Simulation summary

orthorhombic Hf1 Si2 Zr1 (Pmc2_1) was studied in GGA-PBE, where its ΔH_f equals -0.88 eV atom⁻¹.